At the r²SCAN+rVV10 level, NaBa₂PI₂ in P3̄m1 shows an incompressibility of 25 GPa.
According to HSE06, Ba₁₁Sb₄Te₅ in Cc has a calculated bandgap of 1.75 eV.
According to r2SCAN, Zr₃Hg₂C₂ in R3̄m has a density ρ of 9.60 g/cm^3, an E_compound − E_competing phases of -21 meV/atom, a cohesive energy per atom of 5.49 eV atom⁻¹ and a density of states at the Fermi energy of 0.34 per eV per atom.
According to r²SCAN+rVV10, CsW₃Te₃ in P6₃/m has a shear modulus of 19 GPa and a modulus of elasticity in tension of 48 GPa.
According to HSE06, Lu₂MgAl₄HfO₁₂ in Pm has a calculated E_g^dir of 7.14 eV, a density ρ of 7.37 g/cm^3 and an E_compound − E_competing phases of 62 meV/atom.
At the r2SCAN level, Al₅GeP₄ in R3m shows a shear modulus of 37 GPa and a modulus of elasticity in tension of 96 GPa.
At the r2SCAN level, SiC in I4̄3d shows an incompressibility of 221 GPa. In the lab, SiC (phase not stated) shows a bulk modulus of 226 GPa (ceramic, ultrasonic pulse-echo).
At the r²SCAN+rVV10 level, KAg₂SbS₄ in I4̄2m shows a density ρ of 4.26 g/cm^3, an E_compound − E_competing phases of 10 meV/atom and a cohesive energy per atom of 3.26 eV atom⁻¹.
At the r2SCAN level, Ba₁₀La₂Cu₃O₆N₆ in Immm shows an incompressibility of 75 GPa.
At the r²SCAN+U+rVV10 level, KCu₃O₄ in P4/mmm shows a maximum magnetic moment on an individual atom of 0.62 μ_B, a saturation magnetic polarisation J_s of 0.00 T and a magnetic energy difference ΔE = E_other − E_FM (lowest-energy other order) of -192 meV per magnetic atom.
According to r2SCAN, the (112̄0) surface of wurtzite AgI has an ionization potential of 6.01 eV.
At the G0W0 from r²SCAN level, Mg₂Ga₂Se₃S₂ in P3̄m1 (start: r²SCAN) shows a lowest direct QP gap from one-shot GW starting from r2SCAN of 2.40 eV and an energy of the minimum direct gap above E_g in r²SCAN-based G₀W₀ of 0.00 eV.
At the r2SCAN level, Ti₆TlB₁₁ in Cmmm (remark: the magnetic order is undecided) shows a maximum magnetic moment on an individual atom of 0.20 μ_B, a saturation magnetic polarisation J_s of 0.01 T, an absolute spin polarisation at the Fermi level of 10 % and a magnetic energy difference ΔE = E_other − E_FM (lowest-energy other order) of 0.0 meV per magnetic atom.
At the r²SCAN+rVV10 level, the (001) surface of CaSnTe₂ in P4/mmm (terminated at a different atomic plane) shows a specific surface energy of 0.49 J/m^2.
At the r²SCAN+U level, Mg₂HfTiO₆ in Ibca shows a mean atomic volume of 11.0 Å³/atom.
According to HSE06, K₄CaF₆ in R3̄c has a calculated bandgap of 8.40 eV.
According to r2SCAN, the (001) surface of Sr₁₅Co₂Sc₂Ti₆O₃₅ in P1̄ has a ΔE_ads (molecularly adsorbed CH₄, this calculation's functional) of -0.15 eV.
According to r2SCAN, the (01-1) surface of La8AuTa7O32 in P1 (remark: may be polar) has a specific surface energy of 1.26 J/m^2.
At the r²SCAN+rVV10 level, the (001) surface of Sr3TeS2 in Immm shows a specific surface energy of 0.46 J/m^2.
According to r2SCAN, V₂Mo₂O₁₁ in Pmn2₁ has a shear modulus of 44 GPa and a modulus of elasticity in tension of 112 GPa.
According to a hydrogen-like model (on r²SCAN's band mass), a v_O center in Tl₂SrO₄ in Pnma (remark: a hydrogen-like estimate) has a donor depth below E_c of 0.01 eV and a deepest defect level measured from the nearest band edge of 0.02 eV.
At the r²SCAN+rVV10 level, La₂SnBi in Cmcm shows a shear modulus of 28 GPa and a modulus of elasticity in tension of 72 GPa.
According to r2SCAN, Cr₂CN in P6̄m2 has a shear modulus of 279 GPa and a modulus of elasticity in tension of 668 GPa.
At the G0W0 with the Bethe-Salpeter equation (from r²SCAN) level, orthorhombic CaHfO3 in Pnma shows a calculated G0W0+BSE optical gap of 6.37 eV, a lowest zero-momentum exciton energy E_X (G0W0/BSE) of 6.37 eV and a calculated E_b of the optical-gap exciton of 0.53 eV.
According to r2SCAN, Mg₂Ti₃Pt₂₃ in R3̄m has a magnetic moment per atom of 0.00 μB/atom.
At the DD-r²SCANH with spin-orbit coupling level, HgInGaSe2S2 in C2 shows a smallest vertical gap relative to the band gap E_g, both from DD-r2SCANH of 0.00 eV.
At the r2SCAN level, BeB₂C₂ in Pmmn shows a mean atomic volume of 7.8 Å³/atom.
At the r²SCAN+U+rVV10 level, Y₂V₂Si₃O₁₂ in I4̄2d shows a calculated bandgap of 1.52 eV.
According to HSE06, AuGaTe₂ in I4̄2d (remark: without spin-orbit coupling) has a calculated bandgap of 0.24 eV.
According to PBEsol, Ti3Ta2Ir3O in P63/mcm has a shear modulus of 89 GPa and a modulus of elasticity in tension of 237 GPa.
At the r2SCAN level, V₃O in C2/m shows a shear modulus of 114 GPa and a modulus of elasticity in tension of 280 GPa.
At the r²SCAN+D4 level, hexagonal GeSb₄Te₇ in P3̄m1 shows a shear modulus of 21 GPa and a modulus of elasticity in tension of 52 GPa.